At the PBEsol level, copper molybdate (space group Cmcm, orthorhombic) shows a maximum local spin moment of 0.627 μB.

At the PET-MAD-S 1.6 (machine-learned potential) level, Al2CuNiRu2 (space group P4mm, tetragonal) (external pressure of 5 GPa) shows a volume of 12 Å3/atom.

According to HSE06, CoMn (space group P-3m1, trigonal) has a net magnetization of 2.8 μB per atom.

At the PBEsol level, FeIn5Y (space group P4/mmm, tetragonal) shows a polycrystalline transverse sound velocity of 2.294 km/s and a Debye temperature Θ_D from the average sound velocity of 271.5 K.

According to M11-L, IrMo2O8W (space group P2/m, monoclinic) has a mean density of states in a window of roughly ±0.4 eV centred on E_F of 0.446 states/eV per atom.

At the r2SCAN+D3(BJ) level, S4Se2TaW2 (space group Cm, monoclinic) (shear strain of +2.25% between the [100] and [010] directions) shows a mean density of states in a window of roughly ±0.2 eV centred on E_F of 0.331 states/eV per atom.

At the PET-OMAD-S (machine-learned potential) level, As2Bi2Hf3Ta (space group P3m1, trigonal) (in the unit cell of Hf3ZrBi2As2) shows a bulk modulus K of 103 GPa.

At the r2SCAN level, Li3SSbSe3 (space group R3m, rhombohedral) shows an arithmetic mean of the Voigt and Reuss shear moduli of 5.22 GPa, an aggregate Young's modulus Y (VRH) of 13.04 GPa, a C11 of 14.84 GPa, a C12 of 4.19 GPa and a C13 of 6.49 GPa.

At the DD-r2SCANH level, Cl6MgSi (space group R-3, rhombohedral) shows a calculated VBM–CBM gap of 5.8 eV.

According to PBEsol, Sn2Sr3Zn2 (space group Immm, orthorhombic) (under biaxial strain of +3% in the (001) plane) has a volume of 31 Å3/atom.

At the PET-OMat-S+D3(BJ) (machine-learned potential) level, C2H6Br5SeTa (space group Cmc21, orthorhombic) shows a volume of 20 Å3/atom.

At the r2SCAN level, Au2Rb2S5Se (space group C2, monoclinic) shows a volume of 29 Å3/atom.

At the SCAN+rVV10 level, C10H6Cl2N2S2 (space group P-1, triclinic) (external pressure of 3 GPa) shows an electron effective mass of 0.77 mₑ.

At the r2SCAN level, As3GaIn3P (space group Cm, monoclinic) (under biaxial strain of -2% in the (001) plane) shows a volume of 26 Å3/atom.

According to SCAN, Mg4Pt2Ag (space group R-3m) has a mean density of states in a window of roughly ±0.2 eV centred on E_F of 0.339 states/eV per atom.

At the HSE06 level, V7Mn (space group I4/mmm) (remark: without LO-TO splitting) shows a highest optical phonon frequency at Γ of 315 cm⁻¹.

According to MS0, LaBi (space group Pm-3m) has a mean density of states in a window of roughly ±0.2 eV centred on E_F of 0.776 states/eV per atom and an average v_F of 3.815 10⁵ m/s.

At the r2SCAN+D3(BJ) level, ordered Zr0.5Ti0.5S2 (space group P2/m, monoclinic) (under biaxial strain of +1.5% in the (100) plane) shows a calculated VBM–CBM gap of 0.5 eV.

According to BLYP, iron(III) sulfide (space group P21/m, monoclinic) has a mean density of states in a window of roughly ±0.2 eV centred on E_F of 0.671 states/eV per atom and a spin polarization P close to the Fermi level of -10.97 %.

According to PBEsol+D3(BJ), Be3HgS4 (space group P-43m) has an electron effective mass of 0.21 mₑ.

According to MACE-MPA-0 (machine-learned potential), Be3Hg2Se3Te2 (space group Cm, monoclinic) has a bulk modulus K of 57 GPa.

At the Stillinger-Weber (force field) level, Hg5Se5TeZn (space group P3, trigonal) (under biaxial strain of +2% in the (0001) plane) shows a volume of 29 Å3/atom.

According to r2SCAN, CCrFe2Sn (space group P4/mmm, tetragonal) (under biaxial strain of +1% in the (001) plane) has a net magnetization of 1.3 μB per atom.

At the MACE-MPA-0 (machine-learned potential) level, wurtzite-stannite Cu2GeMnSe4 shows an enthalpy of formation of -0.3 eV/atom.

According to rVV10, Cl6Cu2Mg (space group C2/m, monoclinic) has an enthalpy of formation of -1.1 eV/atom.

At the rVV10 level, NbS8Ta2Ti (space group P2/m, monoclinic) (shear strain of +1.8% between the [100] and [001] directions) shows a mean density of states in a window of roughly ±0.4 eV centred on E_F of 0.515 states/eV per atom, an E_strained − E_unstrained of 0.315 meV/atom and a τ_shear of 0.273 GPa.

At the PBEsol level, CoMnNi6Pt6 (space group Cm, monoclinic) shows a density ρ of 15.08 g/cc, a mean distance to the closest neighbouring atom of 2.505 Å, a unit cell dimension a of 29.45 Å, a unit cell dimension b of 2.667 Å, a lattice parameter c of 4.595 Å and a β (conventional cell) of 92.76 °.

At the optPBE-vdW level, Al4Co5RuTiW (space group Pmmm, orthorhombic) shows a net magnetization of 0.2 μB per atom.

At the LDA level, CoInNiSb (space group Pmma, orthorhombic) (under biaxial strain of -1.5% in the (100) plane) (remark: doubtful) shows an E_strained − E_unstrained of 2.189 meV/atom and an average in-plane stress (σ_xx + σ_yy)/2 (tensile > 0) of -2.175 GPa.

At the HSE06 level, ordered Cd0.5Zn0.5Te (space group Pna21, orthorhombic) (uniaxially strained by -3.6% along [001], zero transverse strain) shows a calculated direct band gap of 1.998 eV.

At the PBEsol level, LiTiRhGe (space group F-43m) (remark: without LO-TO splitting) shows a highest optical phonon frequency at Γ of 440 cm⁻¹.

At the LDA level, PZT 50/50 (space group Pmm2, orthorhombic) (under biaxial strain of +1.5% in the (001) plane) (remark: doubtful) shows a directionally averaged hole effective mass (harmonic mean) of 0.537 mₑ.